Crystal  Space group  System  Method  Remark  Result
Co4MoTi6W  #139  -  SevenNet-0 (machine-learned potential)  -  ΔEf -0.41 eV atom⁻¹
ZnAl2Se4 (zinc aluminum selenide)  #121  +2% biaxial strain in the (110) plane  r²SCAN  without LO-TO splitting  ω_max(Γ) 402 cm^-1
Hf3Ta5V4  #107  -  PET-OMat-S (machine-learned potential)  -  bulk modulus K 148 GPa
CaCuO2  P4/mmm  +0.8% biaxial strain in the (110) plane  MS-PBEl  -  DOS near EF (about ±0.2 eV) 0.174 states/eV per atom; Fermi velocity averaged over the Fermi surface 6.870 10⁵ m/s; energy relative to the unstrained structure 0.984 meV/atom; average in-plane normal stress (+ tensile, − compressive) 1.995 GPa
InVSe2  P-6m2  -  r²SCAN  -  lowest optical phonon frequency at Γ (imaginary shown as negative) 22.78 cm^-1
KNaRbSb  #186  -  PBEsol  -  C13 7.21 GPa; C33 23.71 GPa; C44 7.72 GPa; νH 0.240; longitudinal wave speed cL in a polycrystal 3.026 km s⁻¹; S-wave velocity of the polycrystalline material 1.769 km s⁻¹
HgTe  F-43m  +3% uniaxial strain along [111]  optPBE-vdW  -  energy relative to the unstrained structure 4.336 meV/atom; uniaxial stress σ (positive in tension) 1.279 GPa
AgLiS  #216  -  AM05  -  C44 24.54 GPa; νH 0.323; longitudinal wave speed cL in a polycrystal 4.338 km s⁻¹; S-wave velocity of the polycrystalline material 2.218 km s⁻¹; ΘD (elastic) 286.2 K
AgNi2PdTi8  #139  -  PBEsol  -  bulk modulus K 147 GPa
NaLiTeO4  I-4  +2.4% uniaxial strain along [110], other dimensions held  r²SCAN  without LO-TO splitting  ω_max(Γ) 792 cm^-1
AuPtZn  #107  -  r²SCAN  -  DOS near EF (about ±0.2 eV) 0.269 states/eV per atom; Fermi velocity averaged over the Fermi surface 10.26 10⁵ m/s; direction-averaged Drude plasma frequency 7.284 eV; free-carrier plasma energy in the ab plane 7.111 eV; ωp ∥ c 7.618 eV; direction-averaged ρλ 10.24 10⁻¹⁶ Ω m²
O5TeTi3  #157  -  r2SCAN+D3(BJ)-ATM  without LO-TO splitting  ω_max(Γ) 641 cm^-1
cuprite copper(I) oxide  -  +2.25% uniaxial strain along [111], other dimensions held  r²SCAN  -  energy relative to the unstrained structure 2.690 meV/atom; uniaxial stress σ (positive in tension) 2.979 GPa
Al2Ga4N4PSb  #8  -  PET-OMat-S (machine-learned potential)  -  cell volume per atom 15.0 A^3/atom
As3Ga7N2P2  #160  +1.5% biaxial strain in the (0001) plane  PBE0  doubtful: the k-points may have missed a band edge, or a crossing of bands  computed VBM–CBM gap 0.35 eV
GeNb4V  #38  -  OFR2  doubtful: it includes the strain energy of another functional's geometry  ΔH_mix relative to V5Ge (Cmmm) and Nb5Ge (Cmmm) 30.89 meV/atom